Calculated properties

With DFT (PBEsol), we obtain for the tetragonal yttrium oxyfluoride(100) surface in P4/nmm (5.7 Å thick layer) an E_vac − E_CBM of 1.30 eV.

With PET-OMat-S (machine-learned potential), we obtain for the V2B3(001) surface in Cmcm (6.0 Å thick layer) a surface energy γ of 3.64 J/m^2.

With DFT (PBEsol), we obtain for the (010) surface of Ge3Si in Imm2 (13.1 Å film, hydrogen-capped) an E_vac − E_CBM of 3.88 eV.

Calculations on a sheet of BiSbSe2Te with DFT (PBE) yield an ionization potential (IP) of 5.65 eV.

With SevenNet-l3i5 (machine-learned potential), we obtain for a neutral vanadium-on-Fe antisite in Heusler VFe2Al (32-atom cell, μi = μi(pure element)) a defect formation energy of 1.31 eV.

With DFT (PBEsol), we obtain for the MoPtNi(100) surface in Imm2 (4.0 Å thick layer) an electronic density of states near the Fermi level (within about 0.2 eV) of 1.209 states/eV per atom.

Calculations on B_Si (site 5 of 5) in ordered Ge0.375Si0.625 in P1 (site fraction 1/20) with DFT (PBEsol) yield a substitutional energy of 0.70 eV.

Calculations on the CuZn(11-20) surface in R-3m (6.6 Å thick layer) with r2SCAN meta-GGA yield a WF of 4.28 eV.

Calculations on NiPdGe in P-62m with AM05 (remark: doubtful) yield an electronic density of states near the Fermi level (within about 0.4 eV) of 0.420 states/eV per atom.

With HSE06@PBE, we obtain for 2H-tungsten telluride a calculated energy gap of 1.16 eV. As measured, WTe2 (1T') has a band gap of 0.06 eV (monolayer, film, epitaxial, approximate, spin-orbit gap, STS and ARPES).

With HSE06@PBE, we obtain for the HfSiC2(11-20) surface in R3m (6.6 Å thick layer) a calculated energy gap of 1.62 eV.

With DFT-LDA, we obtain for Se_S in ordered Ta0.5Nb0.5S4 in P422 (6.25% Se-doped) an electronic density of states near the Fermi level (within about 0.4 eV) of 0.243 states/eV per atom.